crystal, space group, system, observed, theory, remark, result
WMoS2Se2, P3m1, "Cr substituting for W, 1 in 4", -, DFT (PBEsol), doubtful: it includes the strain energy of another functional's geometry, substitutional energy 0.44 eV
orthorhombic SnGe4Si(100) surface, Imm2, "hydrogen-terminated film, 6.1 Å thick", -, DFT (PBE), -, ionization potential 4.58 eV
Mg3Zn3Se5O, R3, "neutral Zn vacancy (site 1 of 3), 24-atom cell, from the pure elements", -, PET-OMat-S+D3(BJ) (machine-learned potential), -, E_f 3.24 eV
monoclinic HfTa2NbC4 (hafnium tantalum niobium carbide), C2/m, -, -, PET-OMat-S (machine-learned potential), -, V/N 11.6 Å3/atom
stishovite (SiO2), P4_2/mnm, "(100) surface plane, slab thickness = 12.6 Å", SiO2 (phase not stated): electron affinity 0.9 eV, DFT (r2SCAN), -, CBM depth below vacuum 3.44 eV
hexagonal BaTaS3 (barium tantalum sulfide), P6_3/mmc, "(10-10) surface plane, slab thickness = 18.0 Å", -, DFT (PBE), -, specific surface energy 0.22 J/m^2
orthorhombic Mo2S3Se, Pmm2, "Sb_Se, sublattice concentration 1/4", -, hybrid DFT (HSE06), doubtful, net magnetic moment of the simulation cell (spin only) 0.499 Bohr magnetons; largest local spin magnetic moment μ_spin 0.104 Bohr magnetons
PdNiSi2, P21/m, "(010) surface, 8.4 Å film", -, DFT (r2SCAN), -, work function 4.81 eV
cubic Zr6PbSnO8F12, F-43m, -, -, SevenNet-0 (machine-learned potential), -, ΔE_f -3.26 eV per atom
dhcp Al(0001) surface, -, slab thickness = 16.2 Å, "Al (Fm-3m): mean surface energy 1.14 J/m² (at 23-32% of melting temperature, possibly oxidized surface, void annealing)", PBE+D3, -, specific surface energy 1.10 J/m^2
monoclinic BaGa2As2 (barium gallium arsenide), P2_1/c, "(010) surface plane, slab thickness = 15.2 Å", -, DFT (PBE), -, ionization potential 4.10 eV
orthorhombic Si2CGe, Pmm2, "P_Si (next to 2 C), sublattice concentration 1/16", -, PET-MAD-S 1.6 (machine-learned potential), -, substitutional energy 0.63 eV
NaIn2Ga3O6 (sodium indium gallium oxide), -, 2D form, -, DFT (PBE), -, avg. NN distance r_NN 1.969 Å; z_max − z_min of the atomic positions 3.729 Å; unit-cell parameter a 5.609 Å; average distance d_avg from In to the 3 nearest atoms 2.249 Å; average distance d_avg from Na to the 3 nearest atoms 2.267 Å
GaAl2BAs4, Pm, -, -, HSE06+D3(BJ), -, calculated maximum gap around the Fermi energy 1.097 eV; calculated gap between the highest occupied and lowest unoccupied levels 1.097 eV
zinc-blende ScN, F-43m, "V_Sc^×, 32 atoms/cell", -, DFT (PBEsol), -, net magnetic moment of the simulation cell (spin only) 3 Bohr magnetons; largest local spin magnetic moment μ_spin 0.436 Bohr magnetons
InSb-I, -, -, -, PET-MAD-S 1.6 (machine-learned potential), -, highest zone-center phonon frequency of the computed cell 175.2 cm⁻¹
TiGeSi, Imm2, "(010) surface, 5.2 Å film", -, vdW-DF-C09, -, calculated energy band gap 0.00 eV
cubic YB6 (yttrium boride), Pm-3m, "C_B, 8.33% C substitution", -, DFT (r2SCAN), -, mean dopant-site bond length (CN = 5) 1.658 Å; atomic volume change ΔΩ/Ω_0 -2.018 %
ScBi2AlO6, R3, "Sn substituting for Bi (site 1 of 2), 1 in 6", -, hybrid DFT (HSE06), doubtful, calculated maximum gap around the Fermi energy 1.179 eV; net magnetic moment of the simulation cell (spin only) 1 Bohr magnetons
trigonal Mn-Ni-In-Ga compound Mn3Ni6InGa2(10-10) surface, P-3m1, slab thickness = 10.8 Å, -, DFT (r2SCAN), doubtful: it includes the strain energy of another functional's geometry, specific surface energy 1.84 J/m^2
orthorhombic InGaN2 (indium gallium nitride), Pmn2_1, "(100) surface plane, slab thickness = 6.7 Å", -, PET-MAD-S 1.6 (machine-learned potential), -, specific surface energy 1.45 J/m^2
YNi2P2, I4/mmm, "(100) surface, 3.8 Å film", -, DFT (PBEsol), -, calculated energy band gap 0.00 eV
cubic Pd, Fm-3m, "Ag_Pd, 3.7% Ag substitution", -, PW91, doubtful, electronic DOS in a window of about ±0.4 eV centered on the Fermi energy 1.494 states/eV per atom
rhombohedral InCu3O2 (indium copper oxide), R-3m, "(0001) surface plane, slab thickness = 9.7 Å", -, PBE+D3, -, calculated energy band gap 0.00 eV